Computed values

crystal; system; theory; remark; result
amorphous In-Zn oxide (In:Zn = 2:1); "In atom (with a share of the trapped electrons; neighbours O at 2.09, 2.16, 2.25 and 2.28 Å; nearest metal In at 2.84 Å; 1.96 Å from the defect) at an O vacancy (charge 0; the missing O was bonded to 4 In; nearest metals In at 1.4 Å, In at 2.0 Å, In at 2.4 Å, In at 2.8 Å and Zn at 3.7 Å)"; r2SCAN ΔSCF; "not checked against measurements; a learned potential made the glass"; XPS chemical shift ΔE_b of the In 3d level relative to its mean in the defect-free film -0.09 eV
amorphous Al2O3 on amorphous In3GaZn2O8; "In atom (bonded to 4 O at 2.14 to 2.44 Å and 1 Ga at 2.71 Å; 1.9 Å from the defect's centre; 0.3 Å into the amorphous In3GaZn2O8 from the interface) at an O vacancy (charge 0; 1.1 Å into the amorphous In3GaZn2O8 from the interface) in a stack"; HSE06 ΔSCF; "atoms' shifts narrowly missed their lab check; one small model of the interface; includes a wider rearrangement of the stack; atoms move off their sites"; In 3d core-level shift relative to the same atom in the defect-free structure -0.41 eV
amorphous 10:1:1 indium-gallium-zinc oxide; "In atom (with a share of the trapped electrons; neighbours O at 2.05, 2.21, 2.36 and 2.43 Å; nearest metal Ga at 2.70 Å; 1.79 Å from the defect) at an O vacancy holding one H (charge -1; as H on metal; the missing O was bonded to 3 In and 1 Ga; nearest metals In at 1.8 Å, Ga at 1.9 Å, In at 2.4 Å, In at 2.8 Å and In at 3.4 Å)"; HSE06 ΔSCF on r2SCAN geometries; "not checked against measurements; a learned potential made the glass; it may ionize in a larger cell; metals trap two of the electrons, and in HSE06 such forms are almost never as stable as charge +1; without the cell's charged background, about 0.2 eV higher per unit of positive charge"; XPS chemical shift ΔE_b of the In 3d level relative to its mean in the defect-free film -0.40 eV
amorphous 3:1:2 indium-gallium-zinc oxide; metal atom (of those within 4 Å) whose 1s level changes most at an O vacancy (charge +2); HSE06 ΔSCF on r2SCAN geometries; "not checked against measurements; a learned potential made the glass; without the cell's charged background, about 0.2 eV higher per unit of positive charge; some sites aren't minima in HSE06; some sites include a lasting rearrangement of the glass"; "ΔE_B(In 3d) relative to the In average in the defect-free film (mean of 17 sites where the atom is In) 0.48 eV; lowest In 3d binding energy shift among 17 In sites with respect to the In average in the defect-free film -0.01 eV; E_b(In 3d, highest of 17 In sites) − E_b(In 3d, defect-free film mean) 0.98 eV; In 3d core-level shift (CLS) averaged over the 11 sites with 5 O as bonded neighbours and referenced to the mean In binding energy in the defect-free film 0.45 eV"